{"compound": "ordered Mg0.5Hg0.5O", "space_group": "R-3m", "method": "r2SCAN", "bulk elastic modulus [GPa]": 107}
{"compound": "Zr3SnO8", "space_group": "P2", "method": "PBEsol", "bulk elastic modulus [GPa]": 120}